Simulation summary

reaction [Sb(OH)4]⁻ + H4SiO4 ⇌ [Sb(H2SiO4)(OH)2(H2O)]⁻ + H2O in aqueous solution, ligand, in any protonation state: silicate by ωB97M-V/SMD//B3LYP-D4 with no outer waters (remark: not checked against measurements, and ωB97M-V/SMD's mean absolute error on binding constants is 8.1 log units) => base-10 logarithm of the equilibrium constant at 25 °C 2.9, ΔG°_rxn(25 °C) -16.4 kJ mol⁻¹
[TiO(H2O)5]²⁺ + C6H8O7 = [Ti(C6H7O7)(OH)(H2O)3]²⁺ + 2 H2O (aqueous), ligand, in any protonation state: citrate by r2SCAN-D4/SMD//B3LYP-D4 with 12 explicit outer waters (remark: not checked against measurements, and ωB97M-V/SMD's mean absolute error on binding constants is 1.8 log units) => base-10 logarithm of the equilibrium constant at 25 °C 3.1
the aqueous equilibrium [VO2(H2O)4]⁺ + C4H6O6 ⇌ [VO2(C4H6O6)(H2O)3]⁺ + H2O, ligand, in any protonation state: L-tartrate by r2SCAN-D4/SMD//B3LYP-D4 with no outer waters (remark: not checked against measurements, and ωB97M-V/SMD's mean absolute error on binding constants is 8.1 log units) => base-10 logarithm of the equilibrium constant at 25 °C -3.8
[Hf(OH)6]²⁻(aq) + Cl⁻(aq) + H⁺(aq) ⇌ [HfCl(OH)5]²⁻(aq) + H2O by ωB97M-V/C-PCM//B3LYP-D4 with no outer waters and a literature proton hydration energy (remark: not checked against measurements, and ωB97M-V/SMD's mean absolute error on binding constants is 8.1 log units) => base-10 logarithm of the equilibrium constant at 25 °C 12.9
the aqueous equilibrium [Zr(OH)2(H2O)6]²⁺ + NH2OH ⇌ [Zr(NH2O)(OH)(H2O)5]²⁺ + 2 H2O, ligand, in any protonation state: hydroxylamine by PBE0-D3(BJ)/SMD//B3LYP-D4 with no outer waters (remark: not checked against measurements, and ωB97M-V/SMD's mean absolute error on binding constants is 8.1 log units) => base-10 logarithm of the equilibrium constant at 25 °C 9.3
Sb(OH)3 + HF = SbF(OH)2(H2O) (aqueous) by LC-ωPBE-D3(BJ)/SMD//B3LYP-D4 with no outer waters (remark: not checked against measurements, and ωB97M-V/SMD's mean absolute error on binding constants is 8.1 log units) => base-10 logarithm of the equilibrium constant at 25 °C 5.2
formation of [TeF2(OH)2(H2O)] and H2O from [TeF(OH)3(H2O)] and HF in aqueous solution by r2SCAN-D4/SMD//B3LYP-D4 with 12 explicit outer waters (remark: not checked against measurements, and ωB97M-V/SMD's mean absolute error on binding constants is 1.8 log units) => base-10 logarithm of the equilibrium constant at 25 °C 2.5
reaction [TeCl2(OH)2(H2O)] + Cl⁻ + H⁺ ⇌ [TeCl3(OH)(H2O)] + H2O in aqueous solution by ωB97M-V/SMD//B3LYP-D4 with 12 explicit outer waters (remark: not checked against measurements, and ωB97M-V/SMD's mean absolute error on binding constants is 1.8 log units) => base-10 logarithm of the equilibrium constant at 25 °C -3.8, ΔG°_rxn(25 °C) 21.6 kJ mol⁻¹